First-principles data

compound  space group  functional  energy of formation [eV/atom]
tetragonal NaAlGe  P4/nmm, no. 129  PBEsol  -0.2
tetragonal Ba$_2$HfO$_4$  I4/mmm, no. 139  MACE-MPA-0 (machine-learned potential)  -3.3
orthorhombic Ca$_3$ZnO$_4$  Pmm2, no. 25  SevenNet-l3i5 (machine-learned potential)  -2.5
tetragonal KCuPbN$_2$  P$\bar{4}$m2, no. 115  PET-MAD-S 1.6 (machine-learned potential)  0.7